Computed values

PtNiCu3 (C2), Pd substituting for Ni, 1 in 7 by PET-OMat-S (machine-learned potential) → substitution energy -0.35 eV
Ge6 Ta3 V7 (P6̄2m, hexagonal), In-for-Ge substitution (next to 2 Ge, 2 Ta and 7 V), 1/12 substitution by PET-OMat-S (machine-learned potential) → substitution energy 1.85 eV
In1 Sb1 Te2 (R3m, rhombohedral), Bi-for-Te substitution (site 1 of 2), 1/14 substitution by HSE06 (remark: doubtful: it includes the strain energy of another functional's geometry) → substitution energy 0.83 eV
Ca5Au4In (P4/mmm), Pt substituting for Au (site 2 of 2), 1 in 16 by PBEsol → substitution energy -0.09 eV